Computed values

Q: What does DFT (r2SCAN) give for the (110) surface plane of Y-Pd-In compound Y₅Pd₂In₄ in Pbam (half a plane of In termination above Pd, Y, Pd, In, 2 Y, 2 Y, In, Pd, Y, Pd, 2 In and In)?
A: The electron work function is 3.9 eV.

Q: What does r²SCAN with HSE06 band edges give for the W_Sr defect in strontium tungsten nitride (Sr₃WN₄) in Pmn2₁ (4b position, fractional coordinates 0.24, 0.33, 0.5)?
A: The no. of unpaired e⁻ (charge +4) is 0.00, the no. of unpaired e⁻ (charge +3) is 1, the no. of unpaired e⁻ (charge +2) is 0.00 and the no. of unpaired e⁻ (charge +1) is 1.

Q: What does DFT (r2SCAN) give for the (100) Ta₆Co₁₆Si₇ G phase surface (half a plane of Si termination above Ta)?
A: The outward displacement of the outermost Si atoms relative to the slab centre is -0.19 Å.

Q: What does DFT (r2SCAN) give for the (11-21) surface of Ti6Si2P in P-62m (ending in 2 Si over 2 Ti and, on the other side, ending in TiP over Ti)?
A: The average surface energy of the two slab faces is 2.17 J/m^2 and the average of the principal surface stresses (mean of both faces, tension positive) is 1.9 N/m.

Q: What does r²SCAN with HSE06 band edges give for the Rhᵢ defect in lanthanum rhodate (LaRhO₃) in Pnma?
A: The ε(+1/0) − Ev is 1.23 eV and the Ec − ε(+1/0) is 0.91 eV.

Task: estimate the DFT (r2SCAN) result for the (10-10) surface plane of Zr-Rh-Ga compound ZrRhGa in P-62m (Ga termination above Rh).
Answer: electron work function 4.6 eV

Task: estimate the hybrid DFT (HSE06) result for the Ag_Al defect in 2H-aluminum nitride.
Answer: ε(+1/0) − Ev 1.03 eV, Ec − ε(+1/0) 4.57 eV, ε(0/-1) − Ev 1.69 eV, Ec − ε(0/-1) 3.91 eV, ε(-1/-2) − Ev 2.49 eV and Ec − ε(-1/-2) 3.11 eV

Q: What does DFT (r2SCAN) give for the (111) surface plane of beryllium diphosphide (BeP₂) in P4₁2₁2 (half a plane of Be termination above BeP)?
A: The specific surface energy is 1.1 J/m^2.